Computed values

We ran DFT-r2SCAN on the (11-26) surface of CaSi(BO3)2 [R-3] and found that its surface energy is 0.9 J/m².

When Ti3Sn7O20 [Cmmm, orthorhombic] is calculated with DFT-HSE06, the calculated least direct gap is 3.32 eV, the calculated band gap with spin-orbit coupling is 3.32 eV and the energy above competing phases is 28 meV/atom.